Calculations on C at the coherent interface of Rh(111) with Ru(0001) (one solute atom per 0.75 nm², matched at 1:1 surface cells, rotated by 0°, Ru strained by -0.6% and -0.6%) with PBEsol (remark: the same calculation in r2SCAN missed its lab check; an idealized interface, with no sites tried inside the Ru; the conductor would break within itself first) yield a Rice-Wang change in cleavage work per impurity atom (negative when embrittling), impurity left on the Rh side of the cleaved interface of -0.59 eV.
Calculations on P substituting for Al at the Σ9 (221)[1-10] symmetric tilt grain boundary in CsCl-type RuAl (one solute atom per 0.80 nm²) with PBEsol (remark: not checked against measurements) yield a Rice-Wang embrittlement energy per solute atom, signed negative for embrittlers and positive for cohesion enhancers, solute at its lowest-energy site on either fracture surface of -0.15 eV.
With PBEsol, we obtain for Cl at the coincidence interface of Ir(111) with TiN(001) (one solute atom per 1.02 nm², matched at 16:11 surface cells, rotated by 4.3°, TiN strained by 3.6% and 0.3%) (remark: the same calculation in r2SCAN missed its lab check; an idealized interface, with no sites tried inside the TiN) a Rice-Wang change in cleavage work per impurity atom (negative when embrittling), impurity left on the Ir side of the cleaved interface of -3.76 eV.
Calculations on sigma-5 (310)[001] symmetric tilt grain boundary in fcc Rh with Ti impurity (0.91 nm² per solute atom) with RPBE (remark: only its sign in r2SCAN was checked against measurements) yield a Rice-Wang embrittlement energy per solute atom, signed negative for embrittlers and positive for cohesion enhancers, solute at its lowest-energy site on either fracture surface of -0.16 eV.
Calculations on B-doped Σ9 (221)[1-10] symmetric tilt grain boundary of fcc Ir (0.89 nm² per solute atom) with PBEsol (remark: only its sign in r2SCAN was checked against measurements) yield a Rice-Wang embrittlement energy per solute atom, signed negative for embrittlers and positive for cohesion enhancers, solute at its lowest-energy site on either fracture surface of 0.17 eV.
Calculations on Cl substituting for Si at the coincidence interface of Si-terminated NiSi2(111) with Ti-terminated TiN(111) (A = 0.88 nm² per solute, coincidence lattice of 7:12 surface meshes, azimuthal rotation 10.9°, TiN strained by -2.8% and -2.8%) with PBEsol (remark: the same calculation in r2SCAN missed its lab check; an idealized interface, with no sites tried inside the TiN; the conductor would break within itself first) yield a change in ideal work of separation per segregant atom, Rice-Wang thermodynamic model, segregant on the NiSi2 fracture surface (negative if embrittling) of -1.26 eV.
With PBEsol, we obtain for C at the Σ13 symmetric tilt grain boundary of fcc Cu with boundary plane (510) and tilt axis [001] (0.98 nm² per solute atom) (remark: only its sign in r2SCAN was checked against measurements) a Rice-Wang embrittlement energy per solute atom, signed negative for embrittlers and positive for cohesion enhancers, solute at its lowest-energy site on either fracture surface of -0.12 eV.
With RPBE, we obtain for H at the coincidence-site interface formed by joining Cu(111) to Ru(0001) (Γ = 1/0.72 atoms/nm², 13:12 interface supercell, twisted by 16.1°, Ru lattice strained -2.7% and -2.7%) (remark: the same calculation in r2SCAN missed its lab check; an idealized interface, with no sites tried inside the Ru; the conductor would break within itself first) a Rice-Wang change in cleavage work per impurity atom (negative when embrittling), impurity left on the Cu side of the cleaved interface of -0.25 eV.
With PBEsol, we obtain for Cl_Si at the CoSi2(111)/3C-SiC(111) coincidence interface with Si termination on both sides (A = 1.10 nm² per solute, coincidence lattice of 9:13 surface meshes, azimuthal rotation 13.9°, SiC strained by 1.5% and 1.5%) (remark: the same calculation in r2SCAN missed its lab check; an idealized interface, with no sites tried inside the SiC) a change in ideal work of separation per segregant atom, Rice-Wang thermodynamic model, segregant on the CoSi2 fracture surface (negative if embrittling) of -1.76 eV.
Calculations on interstitial C at the Σ5 (310)[001] symmetric tilt grain boundary in CsCl-type NiAl (one solute atom per 0.78 nm²) with r2SCAN (remark: not checked against measurements; the host has moments that may be an artifact) yield a Rice-Wang embrittlement energy per solute atom, signed negative for embrittlers and positive for cohesion enhancers, solute at its lowest-energy site on either fracture surface of -0.57 eV, a change in ideal work of separation per area, solute in its most stable free-surface site on either side of -0.12 J/m^2 and a free-surface segregation energy ΔE_seg^FS in NiAl, relative to the solute on an interstitial bulk site, for the most stable site on either fracture surface (negative = segregation favored) of -2.57 eV.
With RPBE, we obtain for the O interstitial at the coincidence-lattice interface between RuAl(110) and Ti(0001) (Γ = 1/1.26 atoms/nm², 10:18 interface supercell, twisted by 5.3°, Ti lattice strained -2.2% and -4.2%) (remark: the same calculation in r2SCAN missed its lab check; an idealized interface, with no sites tried inside the Ti; a lower, rearranged form isn't counted; the conductor would break within itself first) a Rice-Wang change in cleavage work per impurity atom (negative when embrittling), impurity left on the Ti side of the cleaved interface of -1.74 eV.
With r2SCAN, we obtain for oxygen interstitial at the coincident-site interface joining the tetragonal polymorph of WSi2(110) to the N-terminated TiN(111) face (A = 0.71 nm² per solute, coincidence lattice of 4:9 surface meshes, azimuthal rotation 0.2°, TiN strained by 1.2% and 0.4%) (remark: this method missed its lab check; an idealized interface, with no sites tried inside the TiN) a change in ideal work of separation per segregant atom, Rice-Wang thermodynamic model, segregant on the WSi2 fracture surface (negative if embrittling) of -1.71 eV and a change in interfacial work of separation ΔW_sep per area, solute on the WSi2 side after fracture of -0.39 J/m^2.
With PBEsol, we obtain for Cl substituting for Al at the (112)[1-10] symmetric tilt grain boundary in θ-CuAl2 (one solute atom per 0.83 nm²) (remark: not checked against measurements; the fracture surfaces are metastable) a ΔW_sep per solute atom (Rice-Wang), as-cleaved solute site, negative for embrittlement of -1.95 eV.
Calculations on O solute at the (20-21)[1-210] symmetrical tilt grain boundary in hcp Ru (0.72 nm² per solute atom) with RPBE (remark: only its sign in r2SCAN was checked against measurements) yield a ΔW_sep per solute atom (Rice-Wang), as-cleaved solute site, negative for embrittlement of -3.06 eV.
With RPBE, we obtain for B substituting for Si at the (211) twin boundary in C11b MoSi2 (one solute atom per 0.85 nm²) (remark: not checked against measurements) a Rice-Wang embrittlement energy per solute atom, signed negative for embrittlers and positive for cohesion enhancers, solute at its lowest-energy site on either fracture surface of 0.48 eV.
Calculations on O at the coincidence-site interface formed by joining Mo(110) to Ti(0001) (Γ = 1/1.05 atoms/nm², 15:14 interface supercell, twisted by 0.4°, Ti lattice strained 1.4% and -0.6%) with r2SCAN (remark: this method missed its lab check; an idealized interface, with no sites tried inside the Ti; the partner has distorted; a lower, rearranged form isn't counted; the host has moments that may be an artifact) yield a Rice-Wang change in cleavage work per impurity atom (negative when embrittling), impurity left on the Mo side of the cleaved interface of 0.65 eV and a solute-induced change in work of separation, with the solute on the Mo side after fracture of 0.10 J/m^2.
Calculations on Ti on the Si site at the (110) twin boundary in MnP-type NiSi (0.68 nm² per solute atom) with PBEsol (remark: not checked against measurements; the fracture surfaces are metastable) yield a ΔW_sep per solute atom (Rice-Wang), as-cleaved solute site, negative for embrittlement of 0.50 eV.
With r2SCAN, we obtain for Sn at the Mo(110)/α-Al2O3(0001) coincidence interface with Al-terminated α-Al2O3 (A = 0.77 nm² per solute, coincidence lattice of 11:4 surface meshes, azimuthal rotation 7.1°, Al2O3 strained by 2.4% and -3.9%) (remark: this method missed its lab check; an idealized interface, with no sites tried inside the Al2O3; the cell's two interfaces act on each other across the thin layer) a Rice-Wang change in cleavage work per impurity atom (negative when embrittling), impurity left on the Mo side of the cleaved interface of -1.80 eV and a solute-induced change in work of separation, with the solute on the Mo side after fracture of -0.37 J/m^2.
With r2SCAN, we obtain for S occupying Si sites at the (211) twin boundary of C11b WSi2 (0.85 nm² per solute atom) (remark: not checked against measurements) a Rice-Wang embrittlement energy per solute atom, signed negative for embrittlers and positive for cohesion enhancers, solute at its lowest-energy site on either fracture surface of -1.88 eV, a change in ideal work of separation per area, solute in its most stable free-surface site on either side of -0.35 J/m^2 and an E(solute at its most stable site on either fracture surface) − E(solute substituted in bulk WSi2) of -3.28 eV.
Calculations on Al substituting for Ti at the coincidence interface of C54 TiSi2(001) with Ta-terminated WC-type TaN(0001) (interfacial area of 1.38 nm² per solute, 7:19 surface-cell matching, rotated 4.2°, strains of -1.2% and -1.8% applied to TaN, a the shortest and c the longest lattice axis) with RPBE (remark: the same calculation in r2SCAN missed its lab check; an idealized interface, with no sites tried inside the TaN; the conductor would break within itself first) yield a change in ideal work of separation per segregant atom, Rice-Wang thermodynamic model, segregant on the TaN fracture surface (negative if embrittling) of -0.14 eV.
With r2SCAN+rVV10, we obtain for interstitial N at the coincidence interface of NiAl(110) with two sheets of graphene (1 solute per 1.04 nm², 9:20 surface-cell coincidence, twist 30°, graphene strain 0.8% and -1.2%) (remark: the same calculation in r2SCAN missed its lab check; an idealized interface, with no sites tried inside the graphene) a change in ideal work of separation per segregant atom, Rice-Wang thermodynamic model, segregant on the NiAl fracture surface (negative if embrittling) of 0.05 eV and a change in interfacial work of separation ΔW_sep per area, solute on the NiAl side after fracture of 0.01 J/m^2.
Calculations on interstitial H at the coincidence interface of tetragonal MoSi2(110) with TiN(001) (one solute atom per 1.06 nm², matched at 6:12 surface cells, rotated by 1.7°, TiN strained by 2.7% and -3.8%) with RPBE (remark: the same calculation in r2SCAN missed its lab check; an idealized interface, with no sites tried inside the TiN) yield a change in ideal work of separation per segregant atom, Rice-Wang thermodynamic model, segregant on the TiN fracture surface (negative if embrittling) of 0.13 eV.
Calculations on N at the coincidence interface of Ir(111) with N-terminated WC-type TaN(0001) (one solute atom per 1.02 nm², matched at 16:13 surface cells, rotated by 13.9°, TaN strained by 2.7% and 2.7%) with r2SCAN (remark: this method missed its lab check; an idealized interface, with no sites tried inside the TaN; the fracture surfaces are metastable) yield a change in ideal work of separation per segregant atom, Rice-Wang thermodynamic model, segregant on the TaN fracture surface (negative if embrittling) of -0.26 eV and a change in interfacial work of separation ΔW_sep per area, solute on the TaN side after fracture of -0.04 J/m^2.
Calculations on carbon substituting for silicon at the Σ5 (210)[001] symmetric tilt grain boundary in fluorite NiSi2 (1.30 nm² per solute atom) with PBEsol (remark: not checked against measurements; the cut leaves faces that lie above the crystal's plain ones) yield a ΔW_sep per solute atom (Rice-Wang), as-cleaved solute site, negative for embrittlement of 1.02 eV.
Calculations on C at the coincidence interface of Cu(111) with Ta-terminated rock-salt TaN(111) (one solute atom per 0.72 nm², matched at 13:9 surface cells, rotated by 13.9°, TaN strained by -2.3% and -2.3%) with r2SCAN (remark: this method missed its lab check; an idealized interface, with no sites tried inside the TaN; the partner has distorted; the conductor would break within itself first) yield a Rice-Wang change in cleavage work per impurity atom (negative when embrittling), impurity left on the Cu side of the cleaved interface of 1.75 eV and a solute-induced change in work of separation, with the solute on the Cu side after fracture of 0.39 J/m^2.
Calculations on Si at the coincidence interface of Mo(110) with bcc Ta(110) (one solute atom per 0.63 nm², matched at 9:8 surface cells, rotated by 19.5°, Ta strained by 1.1% and 1.1%) with r2SCAN (remark: this method missed its lab check; an idealized interface, with no sites tried inside the Ta; an atom of the conductor has entered the other material) yield a Rice-Wang change in cleavage work per impurity atom (negative when embrittling), impurity left on the Ta side of the cleaved interface of -0.47 eV and a solute-induced change in work of separation, with the solute on the Ta side after fracture of -0.12 J/m^2.
With r2SCAN, we obtain for F at the coherent interface of W(001) with TiN(001) (one solute atom per 0.80 nm², matched at 1:1 surface cells, rotated by 0°, TiN strained by 5.9% and 5.9%) (remark: this method missed its lab check; an idealized interface, with no sites tried inside the TiN; a lower, rearranged form isn't counted; the host has moments that may be an artifact) a Rice-Wang change in cleavage work per impurity atom (negative when embrittling), impurity left on the W side of the cleaved interface of -4.73 eV and a solute-induced change in work of separation, with the solute on the W side after fracture of -0.94 J/m^2.
Calculations on the Σ3 (111)[1-10] symmetric tilt CSL boundary in CsCl-type IrAl with Al substituted by Mn (0.62 nm² per solute atom) with r2SCAN (remark: not checked against measurements; the fracture surfaces are metastable) yield a ΔW_sep per solute atom (Rice-Wang), as-cleaved solute site, negative for embrittlement of 0.40 eV, a solute-induced change in work of separation, without solute migration to a more stable surface site of 0.10 J/m^2 and a free-surface segregation energy ΔE_seg^FS in IrAl, relative to the solute on a substitutional bulk site, with the solute where cleavage leaves it (negative = segregation favored) of 0.33 eV.
With r2SCAN, we obtain for Sb_Si substitutional defect at the coincidence-site interface of B20-type CoSi(001) and Ti-terminated TiN(111) (A = 1.15 nm² per solute, coincidence lattice of 6:15 surface meshes, azimuthal rotation 0°, TiN strained by 1.5% and -2.4%) (remark: this method missed its lab check; an idealized interface, with no sites tried inside the TiN; the host has moments that may be an artifact; the interface was relaxed in a higher electronic state; the conductor would break within itself first) a change in ideal work of separation per segregant atom, Rice-Wang thermodynamic model, segregant on the TiN fracture surface (negative if embrittling) of -1.26 eV and a change in interfacial work of separation ΔW_sep per area, solute on the TiN side after fracture of -0.18 J/m^2.
With r2SCAN, we obtain for S-for-Al substitution at the Σ3 (112)[1-10] STGB of L1_2 Al3Sc (1.64 nm² per solute atom) (remark: not checked against measurements; the host has moments that may be an artifact; the cut leaves faces that lie above the crystal's plain ones) a ΔW_sep per solute atom (Rice-Wang), as-cleaved solute site, negative for embrittlement of -1.34 eV, a solute-induced change in work of separation, without solute migration to a more stable surface site of -0.13 J/m^2 and a free-surface segregation energy ΔE_seg^FS in Al3Sc, relative to the solute on a substitutional bulk site, with the solute where cleavage leaves it (negative = segregation favored) of -2.86 eV.
Calculations on S substituting for Cu at the coincidence interface of Al-terminated θ-CuAl2(001) with O-terminated α-quartz SiO2(0001) (A = 1.08 nm² per solute, coincidence lattice of 3:5 surface meshes, azimuthal rotation 15°, SiO2 strained by 3.5% and -0.4%) with RPBE (remark: the same calculation in r2SCAN missed its lab check; an idealized interface, with no sites tried inside the SiO2; the partner has distorted; the conductor would break within itself first; the fracture surfaces are metastable; the bare oxygen-rich face may have a lower form) yield a change in ideal work of separation per segregant atom, Rice-Wang thermodynamic model, segregant on the CuAl2 fracture surface (negative if embrittling) of 0.09 eV.
Calculations on phosphorus substituted for titanium at the (113) twin boundary in C54-structured TiSi2 (1 solute atom per 0.72 nm², axes chosen with a < b < c) with PBEsol (remark: not checked against measurements; the fracture surfaces are metastable) yield a ΔW_sep per solute atom (Rice-Wang), as-cleaved solute site, negative for embrittlement of -0.91 eV.